Calculated properties

## In3GaSb4 (P-43m)
PBE+D3 results
volume: 34 Å³ per atom